Computed values

TaV₃C₂ in Imma, no. 74, (211) facet / r2SCAN+rVV10 / E_surf: 3.10 J/m2
Er₂Mo₂C₃ in C2/m, no. 12, (31-1) facet / r²SCAN / electron work function: 3.58 eV